Calculated properties

1. MgCuAs (P4/nmm, No. 129), point defect V_As (q = 0), 24-atom supercell: PBE DOS near EF (about ±0.4 eV) 0.156 states/eV per atom
2. HfTa₃C₄ (Pm3̄m, No. 221), point defect Hf_Ta (q = 0), 32-atom supercell: RPBE (remark: doubtful) DOS near EF (about ±0.4 eV) 0.297 states/eV per atom
3. Co3NiSi8 (Pmmm), Ge substituting for Si (next to 4 Co), 1 in 16: r2SCAN DOS near EF (about ±0.4 eV) 0.243 states/eV per atom
4. SnSiGe2 (R3m): PBE DOS near EF (about ±0.4 eV) 0.087 states/eV per atom, mixing enthalpy with respect to R3m SnSi₃ and R3m SnGe₃ 9.530 meV/atom
5. cubic dititanium carbide, point defect V_C (q = 0), 24-atom supercell: PW91 DOS near EF (about ±0.4 eV) 0.744 states/eV per atom
6. beta-Ti₃Au, point defect Hf_Ti, 4.17% Hf doping: PBEsol DOS near EF (about ±0.4 eV) 1.083 states/eV per atom
7. InCu₃O₂ (R3̄m, No. 166), point defect Hg_In, 1/4 substitution: PBEsol (remark: doubtful) DOS near EF (about ±0.4 eV) 0.160 states/eV per atom
8. silicon-II: rVV10 DOS near EF (about ±0.4 eV) 0.386 states/eV per atom